Calculated properties

When ZnB2H8 (I4122, #98) is calculated with DFT (r2SCAN), the formation energy is -0.06 eV per atom. We ran DFT (r2SCAN) on ReZn (P-6m2) and found that its formation energy is 0.01 eV per atom. We ran DFT (r2SCAN) on Al2NaGe (P4/nmm, #129) and found that its formation energy is -0.16 eV per atom. When IrMgH2 (P4/mmm, #123) is calculated with DFT (r2SCAN), the formation energy is -0.29 eV per atom.